First-principles data

AsF3 (space group Ama2) / DD-RSH-CAM / theoretical lowest direct bandgap 10.07 eV / median of the energy distribution of optical transitions 14.44 eV
C28H24N2O4Se4 (space group No. 2) / rVV10 / theoretical lowest direct bandgap 1.062 eV